Simulation summary

compound	system	method	remark	coverage-induced shift of the transition-state energy from its clean-surface value, both relative to the gas phase [eV]
reaction NiCp(NO)* → Ni(cyclo[CCHCHCHCH])(NO)* + H* on Ni-terminated δ-Ni2Si(100) (axes b < a < c) precovered with 5.7 CH3 per nm²	cell cross-section 1.05 nm^2	RPBE//rev-vdW-DF2	the layer rearranges into a higher form than its reference, and a lower one may exist; it binds differently on the clean surface	1.70
reaction Ni(CH2CHCH2)(Cp)* → Ni(CH2CHCH)(Cp)* + H* on Si-terminated NiSi2(111) precovered with 5.2 CH2CHCH2 per nm²	cell cross-section 1.15 nm^2	rev-vdW-DF2	this method missed its lab check on clean surfaces' barriers; the layer has a lower arrangement that the search missed; the surface itself rearranges; counts from the reactant's rearranged layer; the top may be too high, as its layer is in a higher form than the reactant's; the search may have missed a lower arrangement of the layer; it binds differently on the clean surface	1.82
reaction MoO2Br2* + B* → MoO2Br* + BBr* on Mo(321) precovered with 16.2 B per nm²	cell cross-section 1.11 nm^2	r2SCAN+rVV10//rev-vdW-DF2	the same calculation in rev-vdW-DF2 missed its lab check on clean surfaces' barriers; the search may have missed a lower arrangement of the layer	3.41
the reaction SiCl4* → SiCl3* + Cl* on Co/Si-terminated CoSi(100) precovered with 6.8 Cl per nm²	1.17 nm² cell	rev-vdW-DF2	this method missed its lab check on clean surfaces' barriers; the surface itself rearranges; the layer rearranges into a higher form than its reference, and a lower one may exist; DFT didn't follow the whole path; it binds differently on the clean surface	1.54
the reaction N2O* → NO* + N* on Ru(0001) precovered with 3.1 Me-amd per nm²	1.59 nm² cell, Me-amd: N,N'-dimethylacetamidinate	rev-vdW-DF2	this method missed its lab check on clean surfaces' barriers; the clean surface's cell may differ in width	0.14
reaction SiH2Cl2* → SiH2Cl* + Cl* on Si-terminated C54-TiSi2(111) precovered with 3.9 (Cp) per nm²	cell cross-section 1.82 nm^2	optB88-vdW//rev-vdW-DF2	the same calculation in rev-vdW-DF2 missed its lab check on clean surfaces' barriers; the layer has a lower arrangement that the search missed; the barrier may be too high, as the path starts above the reactants' lowest state; only an estimate, as no saddle converged; it binds differently on the clean surface; the clean surface's cell may differ in width; the clean surface's value is doubtful; further bonds break past the saddle	0.92
the reaction H2* + I* → HI* + H* on Al/Sc-terminated Al3Sc(111) precovered with 6.0 I per nm²	1.16 nm² cell	r2SCAN+rVV10//rev-vdW-DF2	the same calculation in rev-vdW-DF2 missed its lab check on clean surfaces' barriers; the barrier may be too high, as the path starts above the reactants' lowest state; it binds differently on the clean surface	0.48
the reaction Co(CO)3(NO)* → Co(CO)3* + NO* on Si-terminated CoSi2(111) precovered with 8.1 H per nm²	1.12 nm² cell	rev-vdW-DF2	this method missed its lab check on clean surfaces' barriers; counts from the reactant's rearranged layer; the top may be too high, as its layer is in a higher form than the reactant's; the clean surface's value is doubtful; DFT didn't follow the whole path; it binds differently on the clean surface	-0.13
bond cleavage in HCHO* to yield HCO* and H* on Ir(111) with an acetylacetonate adlayer of 3.1 ligands nm⁻²	1.61 nm² cell, acac: acetylacetonate	r2SCAN+rVV10//rev-vdW-DF2	the same calculation in rev-vdW-DF2 missed its lab check on clean surfaces' barriers; the layer has a lower arrangement that the search missed; the layer rearranges into a higher form than its reference, and a lower one may exist; the search may have missed a lower arrangement of the layer; the saddle is mainly another motion than the bond's breaking; the clean surface's cell may differ in width; the clean surface's value is doubtful	0.12
surface reaction WOCl4* → WOCl3* + Cl* on silicon-terminated tetragonal WSi2(112) precovered with 3.2 N(CH3)2/nm²	cell cross-section 1.24 nm^2	optB88-vdW//rev-vdW-DF2	the same calculation in rev-vdW-DF2 missed its lab check on clean surfaces' barriers; the layer rearranges into a higher form than its reference, and a lower one may exist; the clean surface was searched harder than the layer; the clean surface's value is doubtful	0.71
H* elimination from adsorbed Ni(iPr-amd)2 to give Ni(CH3CH(CH2)NC(CH3)NCH(CH3)CH3)(iPr-amd)* on Al/Ni-terminated NiAl(110) precovered with 3.0 C2H5/nm²	1.64 nm² cell, iPr-amd: N,N'-diisopropylacetamidinate	RPBE//rev-vdW-DF2	the surface itself rearranges; the clean surface was searched harder than the layer; it binds differently on the clean surface	2.04
dissociation of adsorbed Al(CH3)2Cl into adsorbed Al(CH3)Cl and CH3 on the Al/Rh-terminated RhAl(110) surface bearing 11.9 F atoms per nm²	cell cross-section 1.01 nm^2	r2SCAN+rVV10//rev-vdW-DF2	the same calculation in rev-vdW-DF2 missed its lab check on clean surfaces' barriers; the layer has a lower arrangement that the search missed; the saddle has no imaginary mode on a rigid slab; the surface itself rearranges; the layer rearranges into a higher form than its reference, and a lower one may exist; may include a further rebuilding of the surface; it binds differently on the clean surface	-0.17
splitting of SiHCl3* into SiHCl2* and Cl* on Si-terminated RhSi(011) in the MnP structure type, indexed with b < a < c, precovered by 12.6 Si per square nanometre	cell cross-section 1.58 nm^2	rev-vdW-DF2	this method missed its lab check on clean surfaces' barriers; the search may have missed a lower arrangement of the layer; the clean surface's value is doubtful; the saddle is mainly another motion than the bond's breaking; it binds differently on the clean surface	0.31
Si2Cl6* → 2 SiCl3* on Nb-precovered, Si-terminated NbSi2(10-12) (16.9 Nb nm⁻²)	cell cross-section 1.53 nm^2	rev-vdW-DF2	this method missed its lab check on clean surfaces' barriers; the surface itself rearranges; the layer rearranges into a lower form than its reference; the layer is metastable; the clean surface's value is doubtful; only an estimate, as no saddle converged; a reactant or product has no intact minimum	-1.68
the reaction HCl* → Cl* + H* on Ru/Si-terminated CsCl-type RuSi(110) precovered with 6.2 P per nm²	0.97 nm² cell	rev-vdW-DF2	this method missed its lab check on clean surfaces' barriers; it binds differently on the clean surface	0.19
dissociation of adsorbed Co(CO)3(NO) into adsorbed Co(CO)3 and NO on mixed Al/Co-terminated CoAl(110) precovered with 14.3 aluminum atoms per nm²	cell cross-section 0.91 nm^2	r2SCAN+rVV10//rev-vdW-DF2	the same calculation in rev-vdW-DF2 missed its lab check on clean surfaces' barriers; the surface itself rearranges; only an estimate, as no saddle converged; the slab's lower magnetic state isn't used; the clean surface's value is doubtful	0.38
H2(ads) → 2 H(ads) on Al/Ir-terminated IrAl(110), I precoverage 4.9 nm⁻²	cell cross-section 1.02 nm^2	RPBE//rev-vdW-DF2	the clean surface's value is doubtful; it binds differently on the clean surface	1.12
Si2H6* → SiH3SiH2* + H* step on Ni/Si-terminated NiSi(111) carrying 1.9 preadsorbed N,N'-dimethylacetamidinate (Me-amd) ligands per nm²	1.54 nm² cell, Me-amd: N,N'-dimethylacetamidinate	optB88-vdW//rev-vdW-DF2	the same calculation in rev-vdW-DF2 missed its lab check on clean surfaces' barriers; the layer rearranges into a higher form than its reference, and a lower one may exist; the search may have missed a lower arrangement of the layer; getting through the layer probably has a higher barrier; it binds differently on the clean surface; the clean surface's cell may differ in width; the clean surface's value is doubtful	0.20
bond cleavage in N2O* to yield NO* and N* on Rh(111) with an acetylacetonate adlayer of 1.9 ligands nm⁻²	1.57 nm² cell, acac: acetylacetonate	rev-vdW-DF2	this method missed its lab check on clean surfaces' barriers; the clean surface's cell may differ in width	0.02
splitting of RuCl2(CO)3* into RuCl2(CO)2* and CO* on the aluminum-terminated (100) face of RuAl already carrying 13.0 adsorbed hydrogen atoms per square nanometer	cell cross-section 1.07 nm^2	RPBE//rev-vdW-DF2	the barrier may be too high, as the path starts above the reactants' lowest state; the layer rearranges into a higher form than its reference, and a lower one may exist; the clean surface's value is doubtful	-0.09
reaction SiH2I2* → SiHI2* + H* on Si-terminated tetragonal MoSi2(112) precovered with 3.6 (Cp) per nm²	cell cross-section 1.65 nm^2	RPBE//rev-vdW-DF2	the layer rearranges into a higher form than its reference, and a lower one may exist; the search may have missed a lower arrangement of the layer; the barrier may be too low, as DFT didn't follow the whole path; the clean surface was searched harder than the layer; the clean surface's cell may differ in width	1.83
reaction TiCpCl3* → TiCpCl2* + Cl* on Al-terminated Al3Ti(110) precovered with 5.0 C2H5 per nm²	cell cross-section 1.4 nm^2	optB88-vdW//rev-vdW-DF2	the same calculation in rev-vdW-DF2 missed its lab check on clean surfaces' barriers; the program warned about an electronic state; the layer rearranges into a higher form than its reference, and a lower one may exist; it binds differently on the clean surface	0.75
OH(ads) → H(ads) + O(ads) on Mo3Si(110) (Si termination) with 17.7 O nm⁻² preadsorbed	cell cross-section 1.35 nm^2	rev-vdW-DF2	this method missed its lab check on clean surfaces' barriers; the layer has a lower arrangement that the search missed; the barrier may be too high, as the path starts above the reactants' lowest state; the surface itself rearranges; counts from the reactant's rearranged layer; the top may be too high, as its layer is in a higher form than the reactant's; may include a further rebuilding of the surface	0.02
SiH3Cl* → SiH2Cl* + H* elementary reaction on Si-terminated IrSi ((011) facet, axes b < a < c) with an Ir precoverage of 19.1 per nm²	cell cross-section 1.57 nm^2	r2SCAN+rVV10//rev-vdW-DF2	the same calculation in rev-vdW-DF2 missed its lab check on clean surfaces' barriers; the saddle is mainly another motion than the bond's breaking; the clean surface's value is doubtful	-0.14